Crystal & Space group & Theory & log-log slope of magnetic moment versus volume & Bulk modulus (K) [GPa] \\
\hline
Ba$_{5}$Mg & P4/mmm & r²SCAN & 0.23 & 9.7 \\
Hf3Mn2Ga6 & Pmmn & r²SCAN & 1.11 & 110 \\
CrHfSe$_{4}$ & P2/m & r2SCAN+rVV10 & 0.28 & 37.0 \\
FePd$_{2}$Au & P4/mmm & r²SCAN & 0.20 & 168 \\
La$_{3}$Sc$_{2}$Ag$_{3}$ & Immm & r²SCAN & 0.33 & 53.1 \\
Mo2Co5Ir & Amm2 & r²SCAN & 2.75 & 239 \\
CeAl$_{4}$ & I4/mmm & r²SCAN & 1.35 & 68.8 \\
TiFeGe & Pnma & r²SCAN & 1.61 & 141 \\
Co2NiPt & P4/mmm & r²SCAN & 0.48 & 224 \\
Co$_{2}$Sn$_{3}$ & R$\bar{3}$c & r²SCAN & 3.42 & 86.1 \\
Sc$_{5}$ZnIn$_{4}$ & P4/mmm & r²SCAN & 0.32 & 73.0 \\
Ni$_{3}$Pt$_{5}$ & Cmmm & r²SCAN & 1.34 & 238 \\
Ti$_{3}$NiAl$_{3}$Si$_{2}$ & P$\bar{6}$2m & r²SCAN & 2.51 & 142 \\
La$_{2}$CoRu$_{3}$Ga$_{4}$ & P$\bar{4}$m2 & r²SCAN & 6.58 & 96.0 \\
MnTi$_{4}$S$_{8}$ & C2/m & r²SCAN & 1.58 & 48.9 \\
Sc$_{3}$Mg & P4/mmm & r²SCAN & 0.28 & 52.2 \\
CaLa$_{2}$In$_{2}$ & P4/mbm & r²SCAN & -0.66 & 43.4 \\
LaMn$_{3}$Ge$_{2}$ & P6$_{3}$/mmc & r²SCAN & 0.64 & 73.9 \\
Mg2FePt5 & Pbam & r²SCAN & 0.40 & 186 \\
TiCo6Al & P4/mmm & r²SCAN & 0.84 & 185 \\
LaFe$_{6}$Sn$_{6}$ & P6/mmm & r²SCAN & 0.68 & 93.4 \\
NbVRhPt & Pmmm & r²SCAN & 4.44 & 224 \\
LaYb$_{3}$S$_{6}$ & P2$_{1}$/m & r2SCAN+rVV10 & -0.25 & 72.2 \\
CoNiB & Fmmm & r²SCAN & 1.55 & 262 \\
Ta$_{4}$Ru$_{5}$Sn & P4/mmm & r²SCAN & 2.78 & 240 \\
MnFeCo6 & Amm2 & r²SCAN & 0.42 & 191 \\
Co2CuGa3 & P4/mmm & r²SCAN & 1.93 & 160 \\
VAu$_{2}$ & Immm & r²SCAN & 0.98 & 139 \\
Hf$_{2}$FePt & P4/mmm & r²SCAN & 1.99 & 169 \\
Ba$_{7}$Ru$_{4}$O$_{15}$Cl$_{2}$ & R$\bar{3}$m & r²SCAN & 0.25 & 69.5 \\
Rb$_{3}$Sr(BO$_{3}$)$_{2}$ & P$\bar{3}$m1 & r²SCAN & 0.06 & 31.5 \\
CrCo$_{2}$ & Cmcm & r²SCAN & 2.73 & 137 \\